DFT results

PBEsol on r2SCAN geometries run on AlTi₂N (P6₃/mmc), Cr_Ti center finished: magnetic moment on the Cr atom = 0.82 Bohr magnetons
optB86b-vdW on r2SCAN geometries run on tantalum heminitride (P-31m), Cr_Ta center finished: magnetic moment on the Cr atom = 1.61 Bohr magnetons